Calculated properties

1. ordered AlAs₀.₇₅Sb₀.₂₅ [Pmm2], -2.4% isotropic strain within the (100) plane: LDA atomic volume 23.0 Å³/atom
2. TiZr2O6 [Immm], at 7.5 GPa: WC calculated bandgap 1.91 eV
3. TiHfCN [R3m], +1.2% uniaxial deformation along [0001]: PBE unit-cell edge length a 3.146 angstrom, c 15.59 angstrom, ρ_calc 9.412 g/cm3, average nearest-neighbour interatomic distance 2.212 angstrom, shortest center-to-vertex distance in the Ti coordination polyhedron 2.181 angstrom, first-shell Ti bond distance (max.) 2.226 angstrom
4. AlBiFe₂O₆ [C2/m], in the unit cell of ScBiFe₂O₆: PBEsol density of states within about 0.2 eV of the Fermi energy 0.508 states/eV per atom, electron spin polarization in an energy window around E_F -33.23 %, largest atomic spin magnetic moment 1.352 Bohr magnetons
5. KCrAs₂S₇ [C2], +2.4% isotropic strain within the (001) plane: HSE06 largest atomic spin magnetic moment 2.951 Bohr magnetons
6. ordered Si₀.₅Ge₀.₅O₂ [Cmmm], -0.75% isotropic strain within the (001) plane: PBEsol E(ε) − E(0) 1.589 meV/atom, average in-plane normal stress (+ tensile, − compressive) -3.501 GPa
7. ScBN₂ [Cm], +2% isotropic strain within the (001) plane: CHGNet 0.3.0 (machine-learned potential) atomic volume 9.9 Å³/atom
8. MnCoFe₆ [R3̄m]: PBEsol total magnetic moment per atom 2.02 μ_B/atom
9. ordered In₀.₁₂₅Ga₀.₃₇₅Al₀.₅N [Cm], +1.5% uniaxial deformation along [001]: PBEsol effective mass of electrons 0.23 m₀
10. Ba₂SrHfTi₂O₉ [Cmmm]: r²SCAN unit-cell edge length a 5.697 angstrom, b-axis lattice constant 17.06 angstrom, c 4.044 angstrom, ρ_calc 6.596 g/cm3, average nearest-neighbour interatomic distance 2.148 angstrom, shortest center-to-vertex distance in the Sr coordination polyhedron 2.828 angstrom
11. Zr₂TaC₃ [P3̄m1]: LDA density of states within about 0.2 eV of the Fermi energy 0.252 states/eV per atom
12. Li₄BaMgSi₂ [Pmm2]: PBEsol (remark: doubtful: the average over energy may be far from the value at the Fermi level itself, and can even change the other way) density of states within about 0.2 eV of the Fermi energy 0.165 states/eV per atom
13. GeC [R3̄m], at 4.5 gigapascals: LDA effective mass of electrons 0.20 m₀
14. ZrPbS₂Se₂, two-dimensional (2D) nanosheet: WC density of states within about 0.2 eV of the Fermi energy 0.230 states/eV per atom
15. Mn₂Al₃Si₂ [Pnma]: PBE formation energy from the elements -0.18 eV atom⁻¹
16. ScGaN2 [R-3m], on the lattice of ScInN2: LDA calculated bandgap 1.35 eV
17. In2Ga3P4As [Imm2], +1.6% biaxial strain in the (010) plane, other dimensions held: GFN1-xTB (tight binding) E(ε) − E(0) 6.020 meV/atom, average in-plane normal stress (+ tensile, − compressive) 2.446 GPa
18. TiTaNbC₃ [P3̄m1], P3̄m1 chemical order, 0% hetero-pairs: PBE ρ_calc 9.079 g/cm3, average nearest-neighbour interatomic distance 2.210 angstrom, unit-cell edge length a 3.139 angstrom, c 15.33 angstrom
19. ThHf2O6 [P-31m]: PBEsol compression modulus 173 GPa
20. Fe₂Pt₃Ni₃ [P4mm], -1% isotropic strain within the (001) plane: PBEsol unit-cell edge length a 3.708 angstrom, c 7.261 angstrom, ρ_calc 14.52 g/cm3, average nearest-neighbour interatomic distance 2.521 angstrom, shortest center-to-vertex distance in the Ni coordination polyhedron 2.455 angstrom, first-shell Ni bond distance (max.) 2.622 angstrom
21. hcp Hf [P63/mmc], -1.5% biaxial strain in the (10-10) plane: PET-OMAD-S (machine-learned potential) (remark: without LO-TO splitting) maximum zone-center phonon frequency (no LO-TO splitting) 116 cm^-1
22. ordered W₀.₅Mo₀.₅Pt [Pmm2]: PBEsol atomic volume 15.0 Å³/atom
23. FeCoPtNi [P4mm]: EAM (force field) (remark: without LO-TO splitting) maximum zone-center phonon frequency (no LO-TO splitting) 292 cm^-1
24. ZrGeO₄ [P4̄m2], at 6 gigapascals: PBEsol relative change in volume ΔV/V_0 -3.266 %